Computed values

We ran r2SCAN+rVV10 with HSE06 band edges on the point defect Vac(O) in shcherbinaite (vanadium pentoxide) (Wyckoff 4e, x = 0.25, y = 0.1, z = 0.49) (remark: further charges may be stable) and found that its charge-state transition level (+2/+1) referenced to the VBM is 2.41 eV and its charge-state transition level (+2/+1) under the CBM is 0.85 eV.
We ran hybrid DFT (HSE06) on the (310) face of quadruple perovskite Mn4Cu3CaO12 in Im-3 (top layer Cu (out of Cu2Mn2), then 3 O, from the bulk band edges) and found that its IP is 6.43 eV.
When a single germanium impurity atom in cubic Zn4Pd13La6 in Im-3m is calculated with DFT (r2SCAN) (remark: it replaces Pd), the dissolution energy at saturation is 0.20 eV and the volume change of the host lattice is 4.9 Å³ per solute atom.
We ran DFT (r2SCAN) on the (01-12) face of rhombohedral Nb2Sr3O8 in R-3m (top layer O, then SrO, from the bulk band edges) and found that its conduction band minimum below the vacuum level is 1.21 eV.
When a random mixed crystal of Nb0.5W0.5 in Im-3m is calculated with DFT (r2SCAN), the average NN distance d(W–W) is 2.77 Å, the mean W–Nb NN distance is 2.80 Å and the average NN distance d(Nb–Nb) is 2.82 Å.
We ran r2SCAN+U on the (010) face of monoclinic VZrO4 in P2/c (top layer 2 O, then Zr) and found that its outward relaxation of surface O atoms relative to the slab center is 0.02 Å.
We ran hybrid DFT (HSE06) on orthorhombic arsenic monosulfide (AsS) in Pbcn and found that its computed monolayer band gap is 2.19 eV.
We ran PBE0 on a vacancy of Sc next to interstitial H in cubic Sc2O3 in Ia-3 (remark: the host may rearrange around v_Sc–H_i(+1)) and found that its charge-state transition level (+1/0) referenced to the VBM is 1.85 eV.